Computed values

With GGA-PBEsol, we obtain for the band of the Si-O stretch of OH bonded to Si (mixed with the bend of OH bonded to Si; motion of the slab's own bonds; 5 modes per cell) at the reacting site before the step O-H* + SiH2I2 → O-SiH2I* + HI on low-cristobalite SiO2(101) (single-silanol coverage: 4.9 nm⁻²) (A_cell = 1.6 nm²) (remark: not checked against measurements; rough, from few k-points) an infrared intensity per cell, sum of the two in-plane polarizations of 610 km/mol.